DFT results

Compound  Case  Functional  Remark  Result
aqueous cleavage of the Zn-O bond of Zn(OH)(H2O)2-OSn(OH)3 (a cluster model of an oxide of In, Ga, Zn or Sn, such as IGZO or ITO) by F⁻  3 further explicit waters, etchant at 1 mol/L, a path on which the metal first binds the new group  ωB97M-V/C-PCM//B3LYP-D4  this method missed its lab check; the metal has fewer neighbors than in many solids, so may react far more easily than its film; the metal may hold too few waters; ωB97M-V's barriers on metals are below measured ones; forms with a further bridge, which can be much lower, were left out  Gibbs energy of activation at 25 °C taken as the largest increase from the reactants or any preceding minimum 41.9 kJ mol⁻¹; lg(k/s⁻¹) per bond from Eyring theory at 25 °C and c(etchant) = 1 mol/L 5.5
vacuum-separated HfO$_2$ (001) slab containing 4 cation planes and constructed from the non-centrosymmetric orthorhombic structure (space group Pca2_1)  polar axis c, 1×2 cell, with 1 × (O²⁻ added on the positive face and O²⁻ taken off on the negative face) per 52 Å² cell, faces named by its polarization as cut  r²SCAN+rVV10  not checked against measurements; the film left that phase as it relaxed, and what it became depends on the search  effective coordination number (ECoN) of cation layer 1 from the positive polar face 4.7; effective coordination number (ECoN) of cation layer 2 from the positive polar face 6.5; effective coordination number (ECoN) of cation layer 3 from the positive polar face 6.5; effective coordination number (ECoN) of cation layer 4 from the positive polar face 4.9
amorphous oxide of Ga and Zn in the atomic ratio 5:1  O atom (neighbours Ga at 1.88 Å (which has 4 O), Zn at 2.01 Å (4 O), Ga at 2.05 Å (6 O), Ga at 2.17 Å (4 O); 2.97 Å from the defect) at an O vacancy holding one H (charge 0; as H on metal; the missing O was bonded to 3 Ga and 1 Zn; nearest metals Ga at 1.6 Å, Ga at 1.9 Å, Ga at 2.3 Å, Zn at 2.7 Å and Ga at 3.4 Å)  r2SCAN  not checked against measurements; a learned potential made the glass; this form is never the stable one in HSE06  isotropic hyperfine interaction constant of the ¹⁷O nucleus -36.4 MHz; smallest-magnitude principal value of the ¹⁷O hyperfine tensor -28.6 MHz; intermediate-magnitude principal value of the ¹⁷O hyperfine tensor -28.7 MHz; largest-magnitude ¹⁷O A-tensor principal component -51.8 MHz
β-Si$_3$N$_4$(0001) surface terminated with 6.0 F and 6.0 NH per nm²  etch step (*N)SiF3 + CHF3(g) → *N(CHF2) + SiF4(g) (CHF3 breaking the last Si-N back bond; once the site has reacted with 2 HF), 1.50 nm² cell  r²SCAN+rVV10  not checked against measurements; a better way to the gas may need less  desorption energy (E$_{des}$) of the gas-phase product 0.36 eV
Ni at the Mo(110)/TiN(111) coincidence interface with Ti-terminated TiN  substituting on the most open Mo site, one solute atom per 0.98 nm², matched at 14:13 surface cells, rotated by 0.8°, TiN strained by 0.2% and -2.7%  r2SCAN  not checked against measurements; an idealized interface, with no sites tried inside the TiN  energy of the segregated solute minus that of the solute on a substitutional site in bulk Mo -0.26 eV
bare Co(0001)  reaction [C4H9S]* + Ru(EtCp)2 → EtCp* + [C4H9S]Ru(EtCp) (Ru(EtCp)2 = bis(ethylcyclopentadienyl)ruthenium) at a full inhibitor layer of butanethiol (bound by BuSH → C4H9S* + ½ H2; 6.1 per nm²), 1.47 nm² cell  r²SCAN+rVV10  not checked against measurements; a structure isn't fully relaxed; a surface atom is drawn up, over an unknown barrier; an inhibitor lifts off the surface, over an unknown barrier; from a constrained structure, not a true saddle  apparent activation energy relative to the separated reactants 6.52 eV; energy barrier with respect to the adsorbed state 7.02 eV
gaseous SiH(OH)  name: hydrido(hydroxo)silicon  ωB97M-V//ωB97X-D3(BJ)  not checked against measurements  vertical ionization energy 9.06 eV; adiabatic ionisation energy 8.71 eV; VEA 0.08 eV; adiabatic EA 0.22 eV; E(neutral) − E(anion) at the anion's equilibrium geometry 0.29 eV
the gas-phase ion-pair formation e⁻ + WF2Cl → WF2⁺ + Cl⁻ + e⁻  -  ωB97M-V//ωB97X-D3(BJ)  not checked against measurements  thermodynamic threshold (T = 0 K) 8.99 eV
(0001) LaF$_3$  reaction La(acac)2* + F* + Hacac(g) → La(acac)3* + HF(g) at a top La atom (originally bonded to 9 F), 1.33 nm² cell  RPBE//r²SCAN+rVV10  not checked against measurements; a state may be metastable  reaction energy of ligand uptake 2.04 eV
reaction Mo(CH2CHCH2)Cp(CO)2* + O* → Mo(CH2CHCH2)Cp(CO)* + CO2* on Mo(321)  -  rev-vdW-DF2  this method missed its lab check; the barrier may be far too high, as the path may not begin at the reactant's lowest pose; only an estimate, as no saddle converged  activation barrier with respect to the separately adsorbed reactants 3.78 eV
amorphous SiO$_2$ with 4.1 OH/nm²  reaction O-[C3H9Si]* + MoOCl4 → O-MoOCl3* + [C3H9Si]Cl at a full inhibitor layer of (dimethylamino)trimethylsilane (bound by SiMe3(NMe2) + H* → SiC3H9* + C2H7N; 2.8 per nm²), less one molecule per cell,, 1.45 nm² cell, gas at 10 Pa  transition-state theory on optB88-vdW//r²SCAN+rVV10  not checked against measurements; from a constrained structure, not a true saddle; one patch of a glass that a learned potential made; the slab has a lower form; with estimated vibrations  log10 of the forward rate constant from the adsorbed state (s⁻¹) at 400 °C -2.0
gas-phase reaction TeMe(vinyl) → TeMe + vinyl  -  PBE0-D3(BJ)  not checked against measurements; spin-orbit coupling is treated only roughly  bond dissociation energy at 298 K (as an enthalpy) 257.4 kJ mol⁻¹; entropy of reaction at 298 K and 1 bar 165 J/(mol K)
gaseous MoCp(CO)2  name: dicarbonyl(cyclopentadienyl)molybdenum  binary-encounter-Bethe (BEB) theory on Hartree-Fock orbitals with an ωB97M-V threshold  not checked against measurements; its ionization threshold is unsure; Hartree-Fock's electronic state may differ from DFT's  total electron-impact ionization cross section at 50 eV 19.6 Å²; total electron-impact ionization cross section at 70 eV 21.0 Å²; total electron-impact ionization cross section at 100 eV 20.7 Å²; total electron-impact ionization cross section at 200 eV 16.8 Å²; total electron-impact ionization cross section at 500 eV 10.1 Å²; total electron-impact ionization cross section at 1000 eV 6.18 Å²
hydrogen interstitial close to the amorphous ZrO$_2$/amorphous Al$_2$O$_3$ interface  2.2 Å into the amorphous Al2O3 from interface 1, bonded to 1 O at charge +1, bonded to 1 Al at charge -1  HSE06  one site in one model; a metastable level; the H stays a proton, with its electrons on the stack's own atoms; this method missed its lab check; includes rebonding  optical (vertical) transition level ε$_{opt}$(-1→0) with respect to the valence band maximum of amorphous ZrO$_2$ 0.12 eV; E$_{relax}$ after vertical transition (-1 → 0) 3.24 eV; total mass-weighted displacement, 0/-1 17.7 amu^½ Å
the gas-phase dissociative ionization e⁻ + MnCp → Mn⁺ + Cp + 2 e⁻  -  PBE0-D3(BJ)//ωB97X-D3(BJ)  not checked against measurements  thermodynamic threshold (T = 0 K) 9.72 eV
bare tungsten(110)  reaction Mo(PhEt)2 → C16H19Mo* + H* (by C-H scission; Mo(PhEt)2 = bis(ethylbenzene)molybdenum) at a full inhibitor layer of butylphosphonic acid (bound by BuPO3H2 → PC4H10O3* + ½ H2; 5.4 per nm²), 1.48 nm² cell, gas at 10 Pa  transition-state theory on optB88-vdW//r²SCAN+rVV10  not checked against measurements; from a constrained structure, not a true saddle; the final products' energy is unknown; with estimated vibrations  log10(r$_{net}$ / s⁻¹) per site at 150 °C, competing reactions neglected -77.6; log10(r$_{net}$ / s⁻¹) per site at 250 °C, competing reactions neglected -63.3; log10(r$_{net}$ / s⁻¹) per site at 350 °C, competing reactions neglected -53.6
O on Se's site in free-standing monolayer 1T-SnSe2  -  r²SCAN+rVV10  the carrier is lower when delocalised; such values missed their lab check  (2+/0) transition level above the valence band -0.51 eV; (2+/0) transition level below the conduction band 1.61 eV; Fermi-level position of the +2/0 charge-state transition, with the vacuum level as zero -6.85 eV
bare TiSi$_2$(001) in the C54 phase  MoCl5 adsorbed on a full inhibitor layer of pyridine (bound by pyridine → C5H4N* + H*; 3.8 per nm²), 1.57 nm² cell  transition-state theory on optB88-vdW//r²SCAN+rVV10  not checked against measurements; the slab has a lower form; with estimated vibrations  Arrhenius desorption activation energy of the intact molecule at 400 °C 2.49 eV; log10 of the first-order rate constant for molecular desorption in s⁻¹ at 250 °C -4.6; log10 of the first-order rate constant for molecular desorption in s⁻¹ at 400 °C 0.8; log10 of the first-order rate constant for molecular desorption in s⁻¹ at 550 °C 4.1
the gas-phase reaction Zr(OH) → Zr + OH  -  PBE0-D3(BJ)  not checked against measurements; spin-orbit coupling is treated only roughly; a ground state's spin is unsure  bond dissociation energy at 298 K (as an enthalpy) 501.2 kJ mol⁻¹; entropy of reaction at 298 K and 1 bar 112 J/(mol K)
CH$_3$C overlayer on δ-Ni$_2$Si(100) with Ni termination (Miller indices for b < a < c)  1.05 nm² cell  r²SCAN+rVV10//rev-vdW-DF2  not checked against measurements; the surface itself rearranges  integral formation energy per adsorbate at 7.6 nm⁻², CH$_4$(g)/H$_2$(g) references 2.54 eV; integral formation energy per adsorbate at 10.5 nm⁻², CH$_4$(g)/H$_2$(g) references 2.93 eV
Mo vacancy on Si-terminated A15 Mo3Si(210)  ideal cut, lowest-energy termination  PBEsol  the same calculation in r2SCAN missed its lab check on pure metals' adatoms; a lower path may exist; this ideal face wouldn't be stable in equilibrium  migration energy E$_m$ for motion across [001] 4.48 eV
cyclo[C(C(C)(CH$_3$))CHCC(C)CHCH](ads) + O(ads) → cyclo[C(C(C)(CH$_2$))CHCC(C)CHCH](ads) + OH(ads) on Ru(10$\bar{1}$1)  -  harmonic transition-state theory on r²SCAN+rVV10//rev-vdW-DF2  the same calculation in rev-vdW-DF2 missed its lab check on barriers  log10 of the site-normalized forward rate constant in s⁻¹ at unit coverages, 200 °C -4.0; log10 of the site-normalized forward rate constant in s⁻¹ at unit coverages, 300 °C -1.1; log10 of the site-normalized forward rate constant in s⁻¹ at unit coverages, 400 °C 1.0; 300 °C reverse rate constant per site at unit coverages, log10(k/s⁻¹) 3.3
reaction MoCpN* → MoN* + (Cp)* on Mo/N-terminated β-Mo2N(001)  -  harmonic transition-state theory on r²SCAN+rVV10//rev-vdW-DF2  the same calculation in rev-vdW-DF2 missed its lab check on barriers; DFT didn't follow the whole path  decadic logarithm of the forward rate coefficient in s⁻¹ at 200 °C 2.3; decadic logarithm of the forward rate coefficient in s⁻¹ at 300 °C 4.1; decadic logarithm of the forward rate coefficient in s⁻¹ at 400 °C 5.3; 300 °C reverse rate constant per site at unit coverages, log10(k/s⁻¹) 10.5
an O vacancy near the interface of Al2O3 on 4H-SiC(0001)  5.3 Å into the amorphous Al2O3 from interface 2, the C face, (000-1), of 4H-SiC against Al2O3, at a site bonded to 3 Al, Fermi level at the VBM of 4H-SiC, against O2 molecules  HISS  one site in one model; not checked against measurements  ΔH$_f$ (q = +1) 4.87 eV